Computed values

Calculations on KSbS2 (P1) with DFT (r2SCAN) yield a shear modulus of 7 GPa and a Young's modulus of 17 GPa. Calculations on monoclinic Sr4AgO6 (#15) with DFT (r2SCAN) yield a shear modulus of 38 GPa and a Young's modulus of 97 GPa. Calculations on monoclinic ReW7Si4 (#5) with DFT (r2SCAN) yield a shear modulus of 157 GPa and a Young's modulus of 402 GPa. Calculations on Al2SeS2 (Cc) with r²SCAN+rVV10 yield a shear modulus of 26 GPa and a Young's modulus of 63 GPa.